Simulation summary

r2SCAN meta-GGA gives B3 Cd5 F1 O9 (Cm, monoclinic) (remark: signs depend on the cell's orientation) a piezoelectric strain coefficient (d31) of 2.9 pC/N, a piezoelectric strain coefficient (d32) of 9.0 pC/N, a piezoelectric strain coefficient (d33) of -6.0 pC/N and a piezoelectric strain coefficient (d35) of -5.4 pC/N.

r2SCAN + spin-orbit coupling predicts that Th2N2Te (I4/mmm) has a undoped conductivity over relaxation time (a, 900 K) of 0.00028 ×10¹⁸ per Ω m s and a undoped conductivity over relaxation time (c, 900 K) of 7.6e-05 ×10¹⁸ per Ω m s.

r2SCAN meta-GGA gives Cu1 Sn1 Ti1 (P63mc, hexagonal) a mean linear thermal expansion at 300 K of 8.1 ppm/K, a mean linear thermal expansion from 300 to 1000 K of 8.8 ppm/K, a fully quasi harmonic thermal expansion at 300 K of 8.5 ppm/K, an electrons part of thermal expansion of 0.1 ppm/K, a mean Gruneisen parameter at 300 K of 0.90 and a thermal pressure at 300 K of 2.1 MPa/K.

r2SCAN+U predicts that B2 Mn1 O6 Si1 (R-3, rhombohedral) has a vibrational free energy (50 K) of 110 meV/atom, a vibrational free energy (100 K) of 110 meV/atom, a vibrational free energy (200 K) of 106 meV/atom, a vibrational free energy (298 K) of 97 meV/atom, a vibrational free energy (600 K) of 41 meV/atom and a vibrational free energy (1000 K) of -81 meV/atom.

r2SCAN+rVV10 gives Ag1 Ba1 Bi1 Sr1 (F-43m, cubic) (calculated at 300 K) a median free path (heat carriers) of 6.4 nm, a median speed (heat carriers) of 1.3 km/s and a median lifetime (heat carriers) of 5.2 ps.

r2SCAN meta-GGA predicts that La2 N7 P3 (C2/c, monoclinic) has an electronic permittivity of 5.22, an ionic permittivity of 9.26, a refractive index of 2.29, a birefringence of 0.071, a reflectance below the gap of 0.153 and an electronic polarisability of 20.8 Å³ per formula unit.

r2SCAN+U predicts that Sr2MnGe2O7 (P-421m) has an isochoric specific heat at 298 K of 0.477 J/(g K).

HSE06 + spin-orbit coupling predicts that p-type conduction in Ag8 F6 S1 (R-3, rhombohedral) has a Seebeck coefficient at 900 K (doping 1e+18 per cm³) of 491 μV/K, a Seebeck coefficient at 900 K (doping 1e+19 per cm³) of 577 μV/K, a Seebeck coefficient at 900 K (doping 1e+20 per cm³) of 382 μV/K and a Seebeck coefficient at 900 K (doping 1e+21 per cm³) of 183 μV/K.

r2SCAN+U+rVV10 predicts that Br1 Cl5 Cs2 Mo1 (I4mm, tetragonal) has a rms displacement along one axis at 298 K (Cs) of 0.159 Å, a rms displacement along one axis at 298 K (Mo) of 0.131 Å, a rms displacement along one axis at 298 K (Br) of 0.144 Å and a rms displacement along one axis at 298 K (Cl) of 0.160 Å.

PBEsol + spin-orbit coupling gives Pt6 Ti1 Y1 (P4/mmm, tetragonal) a superconducting temperature at other mu star (0.10) of 0.00 K and a superconducting temperature at other mu star (0.16) of 0.00 K.

r2SCAN meta-GGA predicts that Hf2Si (I4/mcm) (at 300 K) (remark: metallic, and in good metals electrons carry most of the heat; the lattice part leaves out scattering by electrons, so may be too high) has an electronic thermal conductivity by Wiedemann Franz at 300 K of 32 W/(m K), a lattice thermal conductivity of 48 W/(m K), an isotopically pure lattice thermal conductivity of 57 W/(m K), a lattice thermal conductivity in 100 nm grains of 17 W/(m K), a lattice thermal diffusivity of 23 mm²/s, an isochoric heat capacity of 2.06 MJ/(m³ K) and a heat capacity weighted anharmonic linewidth percent of frequency of 0.15.

r2SCAN meta-GGA gives Tb4N2Se3 (C2/m) a rms displacement along one axis at 0 K (Tb) of 0.032 Å, a rms displacement along one axis at 0 K (N) of 0.055 Å and a rms displacement along one axis at 0 K (Se) of 0.043 Å.